Calculated properties

Formula; Space group; System; Functional; Result
ZrNbN2; P-6m2; (11-20) surface plane, 7.6 Å film; PBEsol; density of states within about 0.2 eV of the Fermi energy 0.641 states/eV per atom
SnGeO4; I4_1md; (110) surface plane, 9.2 Å film; PBEsol; valence band maximum below the vacuum level 8.06 eV
Ti4O5; I4/m; (100) surface plane, 9.9 Å film; PBE; electron work function 2.50 eV
TiHfCN; P4/mmm; (110) surface, 8.9 Å film; PBE; electron work function 3.16 eV